Calculated properties

GdYO2 (space group R3m), -2% biaxial strain in the (0001) plane by GGA-PBE → Fermi-surface average of v$_{F}$ 1.729 10⁵ m/s, largest local spin magnetic moment μ$_{spin}$ 6.903 Bohr magnetons, strain energy per atom 9.025 meV atom⁻¹, mean in-plane normal stress in the tension-positive convention -4.058 GPa
Ta$_{3}$Mn$_{8}$Hg (space group Cm) by GGA-PBE → lattice parameter along the a axis 8.305 Å, lattice constant b 4.815 Å, c 7.977 Å, β angle of the conventional unit cell 90.10 degrees
Ti$_{5}$Nb$_{2}$NiSi$_{8}$ (space group Pm), -1% (001) biaxial strain by r²SCAN → calculated bandgap 0.0 eV
ordered W$_{0.75}$Mo$_{0.25}$O$_{3}$ (space group I4mm), +1.6% strain applied along the [001] axis by r²SCAN → lattice parameter along the a axis 7.492 Å, c 8.091 Å, theoretical density 6.138 g/cm3, mean distance to the closest neighbouring atom 1.817 Å, shortest Mo–neighbor distance in the first coordination shell 1.717 Å, maximum first-shell Mo–neighbour separation r$_{max}$ 1.894 Å
ordered Sn$_{0.0625}$Si$_{0.25}$Ge$_{0.6875}$ (space group Pm), +1% (010) biaxial strain by r²SCAN → atomic volume 23 A^3/atom
rock-salt silver monochloride (space group Fm-3m), at p = 2 GPa by r²SCAN → lattice parameter along the a axis 5.476 Å, theoretical density 5.797 g/cm3, mean distance to the closest neighbouring atom 2.738 Å, shortest Ag–neighbor distance in the first coordination shell 2.738 Å, maximum first-shell Ag–neighbour separation r$_{max}$ 2.738 Å, relative volume change -3.488 % [measured: AgCl (Fm-3m) at ambient pressure: density 5.56 g/cm³ (single crystal, 293 K); AgCl (sodium chloride structure, Fm-3m) at ambient pressure: a = 5.547 Å]
ordered W$_{0.5}$Mo$_{0.5}$S$_{3}$ (space group P4/mmm) by GGA-PBEsol → atomic volume 25 A^3/atom
BiAlO$_{3}$ (space group R3m) by DFT-LDA → calculated direct band gap 2.811 eV